Computed values

Zn2FeCr3O8 (R-3m, No. 166), at 600 K / r2SCAN+U / lattice thermal conductivity 14 W/(m K) / isotopically pure lattice thermal conductivity 15 W/(m K) / lattice thermal conductivity in 100 nm grains 7.7 W/(m K) / lattice thermal diffusivity 4.0 mm²/s / isochoric heat capacity 3.66 MJ/(m³ K) / heat capacity weighted anharmonic linewidth percent of frequency 1.8